DFT results

crystal	space group	case	method	remark	result
orthorhombic CaPdCu	Imma	-	DFT (PBEsol)	-	bulk modulus K 94 GPa
tetragonal PtNiAl₂	P4/mmm	P4/mmm order with 33% unlike pairs	r2SCAN meta-GGA	-	D_calc 9.779 g/cm³; mean NN distance 2.539 angstrom
cubic Np₃Tl	Pm3̄m	-	PET-OMat-S (machine-learned potential)	-	heat of formation 0.51 eV/atom
Ni12SnSi3	P4/mmm	-	DFT-LDA	-	DOS within ~0.4 eV of E_F 0.657 states/eV per atom
tetragonal TaRhAuZn	I4̄m2	-	SCAN	doubtful: it includes the strain energy of another functional's geometry	heat of formation -0.29 eV/atom
trigonal HfMo₃V₂N₆	P3m1	-	r2SCAN meta-GGA	-	D_calc 9.177 g/cm³; mean NN distance 2.128 angstrom; a-axis lattice constant 2.857 angstrom; lattice parameter c 16.70 angstrom; average V-site bond length (6 nearest neighbors) 2.076 angstrom
rhombohedral SrMg₂P₂O₈	R3m	-	HSE06 hybrid DFT	-	heat of formation -2.65 eV/atom
orthorhombic Sb₂MoO₆	Aea2	-	r2SCANh	-	calculated band gap 2.76 eV
tetragonal IrCo₃CuAl₃	P4mm	-	DFT (PBEsol)	-	DOS within ~0.2 eV of E_F 0.636 states/eV per atom; spin polarization near E_F -40.83 %; largest local spin magnetic moment μ_spin 1.669 Bohr magnetons
trigonal TaMo₃S₂Se₄Te₂	P3m1	-	r2SCAN+D3(BJ)	-	DOS within ~0.4 eV of E_F 0.274 states/eV per atom
orthorhombic LiMgIr₄Sn₄	Pmm2	+0.75% biaxial strain in the (001) plane	r2SCAN meta-GGA	doubtful	strain energy per atom 1.016 meV per atom
SrCd2Br6	C2/m	-	GLLB-SC	-	electron effective mass m* 0.43 m_0
trigonal Mn₃Co₅Ni₂	P3m1	on the lattice of Mn3Co5Pd2	DFT (PBEsol)	doubtful	DOS within ~0.2 eV of E_F 1.390 states/eV per atom; largest local spin magnetic moment μ_spin 1.735 Bohr magnetons
rhombohedral Cd₆S₃Se₂Te	R3m	-	DFT (PBEsol)	-	average volume per atom 27.5 Å3/atom
hexagonal Mo₂Ru₃Ni₃	P6̄m2	-	r2SCAN+rVV10	doubtful: it includes the strain energy of another functional's geometry	heat of formation -0.02 eV/atom
orthorhombic CaLaPt₂Si₄	Amm2	-	HSE06 hybrid DFT	-	DOS within ~0.2 eV of E_F 0.314 states/eV per atom